Computed values

r2SCAN gives an In atom (bonded to 5 O; to 6 O without the defect; 2.99 Å from the defect) at interstitial H (charge -1; as a hydroxyl; nearest metals In at 2.6 Å, In at 2.7 Å, In at 2.8 Å, In at 2.9 Å and In at 3.0 Å) in amorphous In2O3 (remark: not checked against measurements; a learned potential made the glass; metals trap two of the electrons, and in HSE06 such forms are almost never as stable as charge +1; includes a lasting rearrangement of the glass; without the cell's charged background, about 0.2 eV higher per unit of positive charge; with the core hole its sign may differ) an initial-state In 1s binding-energy shift (relative to its element's mean in the defect-free film) of -0.42 eV and an initial-state In 1s binding-energy shift (relative to the same atom without the defect) of -0.06 eV. r2SCAN gives an In atom (bonded to 5 O; 3.93 Å from the defect) at an O vacancy (charge 0; the missing O was bonded to 1 In, 1 Ga and 2 Zn; nearest metals In at 1.7 Å, Ga at 1.7 Å, Zn at 2.4 Å, Zn at 2.8 Å and In at 3.6 Å) in amorphous InGaZnO4 (remark: not checked against measurements; a learned potential made the glass; with the core hole its sign may differ) an initial-state In 1s binding-energy shift (relative to its element's mean in the defect-free film) of -0.04 eV and an initial-state In 1s binding-energy shift (relative to the same atom without the defect) of -0.20 eV.